[r²SCAN+rVV10] α-cristobalite SiO2(101) with 4.9 single silanols per nm², reaction O-InMe2* + O3 → O-InMe(CH2-OOOH)* (oxidant's insertion; following O-H* + InMe3 → O-InMe2* + CH4; the grafted In is bonded to one O and one OH of the surface), 1.63 nm² cell (remark: an electron probably moves on adsorption; the surface has already gained unpaired spins): ZPE correction to the activation barrier, relative to the adsorbed state = -0.19 eV, zero-point energy correction to the adsorption energy before reaction = 0.05 eV
[r²SCAN+rVV10] otherwise hydrogen-terminated Si(110) surface, reaction GeCl2(g) → GeCl2* (addition to dangling bonds; the Ge atom bridges the two sites) at two bonded surface atoms (bare Si and bare Si), 1.25 nm² slab cell: ZPE correction to the activation barrier, relative to the adsorbed state = 0.00 eV, ΔZPE of the transition state relative to the separated reactants = 0.02 eV, ZPE correction to the reaction energy, separated reactants → product = 0.06 eV
[r²SCAN+rVV10] clean AlN (10-10) facet, reaction AlCl3(g) → AlCl2* + Cl* (dissociative adsorption; AlCl2 goes to the N atom and Cl to the Al atom) at two bonded surface atoms (bare Al and bare N), 1.23 nm² slab cell: ZPE correction to the activation barrier, relative to the adsorbed state = 0.01 eV, ΔZPE of the transition state relative to the separated reactants = 0.03 eV, zero-point energy correction to the adsorption energy before reaction = 0.02 eV, ZPE correction to the reaction energy, separated reactants → product = 0.03 eV
[r²SCAN+rVV10] otherwise clean silicon (001)-(2×1) surface, reaction SiH2Cl* → SiH2* + Cl* (decomposition of an adsorbed fragment; the group's Cl moves to a surface Si atom that is three or more bonds from its site, and its Si atom bonds to a surface Si atom that is two bonds from its site) at the two atoms of one dimer (Si-SiH2Cl and Ge-Cl), 2.36 nm² slab cell: zero-point vibrational energy correction to the barrier height = -0.01 eV
[r²SCAN+rVV10] Ge(100)-(2×1), with one H on each dimer atom, reaction Ge-H* + BCl3 → Ge-BCl2* + HCl (ligand exchange on a hydrogen-ended surface), 1.28 nm² cell: ZPE correction to the activation barrier, relative to the adsorbed state = -0.07 eV, ΔZPE of the transition state relative to the separated reactants = -0.06 eV, zero-point energy correction to the adsorption energy before reaction = 0.01 eV, ΔZPE of reaction (separated reactants → separated products) = -0.04 eV
[r²SCAN+rVV10] β-Si3N4(0001) with 6.0 F and 6.0 NH per nm², etch step (*N)2(*NH)SiF + H2O(g) → (*N)2SiF(OH)···*NH2 (H2O adding across the Si-N back bond (to *NH)), 1.50 nm² cell: zero-point energy correction to the barrier relative to the adsorbed reactant = -0.05 eV, ZPE(TS) − ZPE(separated reactants) = 0.02 eV, ZPE correction to the reactant adsorption energy = 0.07 eV, zero-point energy correction to the reaction energy relative to the separated reactants = 0.17 eV
[r²SCAN+rVV10] clean GaN(0001) with N adatoms, strained by +1.5% in its plane, reaction 2 N (adatoms) → N2(g) (desorption of a group V dimer) at two adatoms in neighbouring hollows (bare N and bare N), not counting the cost of moving one adatom there from the 2×2 pattern, 1.08 nm² cell (remark: its electronic state is in doubt): zero-point vibrational energy correction to the barrier height = -0.07 eV
[r²SCAN+rVV10] 4H-SiC(000-1) with bilayer-height steps and H termination away from the reaction site, reaction CH3* + H* → CH4(g) (recombinative desorption) at two neighbouring atoms of a step's edge (Si-CH3 and Si-H), 2.62 nm² slab cell: zero-point vibrational energy correction to the barrier height = -0.10 eV
[r²SCAN+rVV10] amorphous HfF4, ligand transfer F* + Hacac → acac* + HF, which hands acac to a top Hf atom (originally bonded to 6 F), lateral cell area of 1.39 nm² (remark: one site of one small amorphous model): ZPE correction to the activation energy from the adsorbed state = -0.12 eV, zero-point correction to the apparent activation barrier, measured from the separated reactants = -0.08 eV, zero-point correction to the adsorption energy before reaction = 0.03 eV, ΔZPE of reaction (separated reactants → separated products) = -0.09 eV